DFT results

We ran r2SCAN+rVV10 on a lone ruthenium (Ru) atom on free-standing pristine monolayer 1H-WSe2, lattice stretched 6% in both in-plane directions (at the first-order saddle point of the penetration path) and found that its deformation energy of the sheet is 1.17 eV. We ran HSE on interstitial H atom in the vicinity of the a-Al2O3/a-SiO2 interface (depth of 2.1 Å in amorphous Al2O3 from interface 1, 1 O neighbor(s) in charge state +1, 2 Al neighbor(s) in charge state -1) (remark: one site in one model; its depth differs with its charge) and found that its net spin moment (charge state -1) is 0.00 μB, its length of the H atom's shortest bond, to Al (charge state -1) is 1.684 Å and its intrinsic atomic orbital (IAO) charge of the H atom (charge state -1) is -0.28 e.